Computed values

With LDA, we obtain for the (11-20) surface of CrIr in P-6m2 (9.3 Å film) a work function of 5.0 eV.
With HISS, we obtain for the Ti$_{5}$WCo$_{4}$(110) surface in No. 123 (8.5 Å film) a work function of 4.5 eV.